DFT results

[a fit to the RPA's screening (on r2SCAN's bands)] monoclinic MgO₄W: screening parameter μ = 1.44 Å⁻¹
[a fit to the RPA's screening (on r2SCAN's bands)] spinel MgIn2O4 in Fd-3m: screening parameter μ = 1.39 Å⁻¹